monoclinic Ge2ZrTiO6 (space group Pm), at the lattice parameters of Ge2HfZrO6 | HSE06 | calculated electronic band gap 3.46 eV
triclinic C26H26S2 (space group P-1), at p = 3 GPa | DD-r2SCANH | calculated electronic band gap 3.58 eV
triclinic C2H9N5O7 (space group P-1) | HSE06+D3(BJ) | calculated electronic band gap 2.99 eV
orthorhombic Mg2LaRh (space group Cmcm) | optB86b-vdW | calculated electronic band gap 0.00 eV
trigonal Ti3S4SeTe (space group P3m1) | HSE06+D3(BJ) | calculated electronic band gap 0.00 eV
rhombohedral Cd2Zn3S2Te3 (space group R3m), (0001) in-plane biaxial strain of -2% | HSE06 | calculated electronic band gap 0.82 eV
orthorhombic Ir3Pt4 (space group Imm2), at the lattice parameters of Ir3Co4 | HSE06 | calculated electronic band gap 0.00 eV
monoclinic RePtS2Se2 (space group Cm) | HSE06+D3(BJ) | calculated electronic band gap 0.00 eV
Zr3WSe6 (space group R-3) | LDA | calculated electronic band gap 0.00 eV
V2Cu5Pd (space group P-4m2) | r2SCAN | calculated electronic band gap 0.00 eV
trigonal Sr2LaFe3O9 (space group P-3m1), (0001) in-plane biaxial strain of +1% | HSE06 | calculated electronic band gap 0.00 eV
Tl2Te (space group P-3m1), +3% biaxial strain in the (0001) plane | WC (remark: doubtful: the gap is so narrow that the bands may be crossed or inverted) | calculated electronic band gap 0.13 eV
rhombohedral Rh2NiAl4 (space group R-3m), (0001) in-plane biaxial strain of -1.5% | HSE06 | calculated electronic band gap 0.00 eV
triclinic C4H5N3O5 (space group P-1), at p = 3 GPa | TM | calculated electronic band gap 2.50 eV
ε-cobalt (space group P4132) | HISS | calculated electronic band gap 0.00 eV [lab value: Co (P63/mmc): band gap 0 eV (a metal, no gap)]
ZnO (space group F-43m) | DD-RSH-CAM | calculated electronic band gap 3.21 eV [lab value: band gap 3.27 eV (zinc blende)]
tetragonal Mn7CuN2 (space group P4/mmm) | PBEsol (remark: doubtful) | calculated electronic band gap 0.00 eV
CoPO (space group P213) | WC | calculated electronic band gap 1.40 eV
Ag2CdPbS3Te (space group Cm) | HSE06 (remark: doubtful) | calculated electronic band gap 0.24 eV
Ta4V5 (space group P-3m1) | HSE12s (remark: doubtful: it relaxed to a cell whose proportions differ from the given one's by over 8%) | calculated electronic band gap 0.00 eV
hexagonal SrNiO3 (space group P63/mmc), +3% uniaxial strain along [1-100] | HSE06 | calculated electronic band gap 3.13 eV
monoclinic Ca2Pd2GaSn3 (space group Cm), at p = 0.5 GPa | SG4 | calculated electronic band gap 0.00 eV
trigonal ScGa5B2N8 (space group P3m1), at the lattice parameters of ScAl5B2N8 | r2SCAN | calculated electronic band gap 2.43 eV
hexagonal palladium(II) selenide (PdSe) (space group P63/mmc) | r2SCAN | calculated electronic band gap 0.00 eV [lab value: PdSe (B34, P42/m): band gap 0.2 eV (polycrystal, thermal gap, n-type)]